Simulation summary

According to PBEsol on HSE06 geometries, a Zn atom occupying a La lattice site (Zn_La) in hexagonal La2O3 (charge -2, spin 1/2, about Cs symmetry, nucleus: La with 7 O at 2.38 to 2.74 Å, 5.51 Å from the atom with the most spin, mean of 2 alike) (remark: this charge is never the stable one; the isotropic part lacks core polarization) has an isotropic part of the ¹³⁹La hyperfine tensor of 31.2 MHz and a b(¹³⁹La) (A∥ = a_iso + 2b) of 1.21 MHz.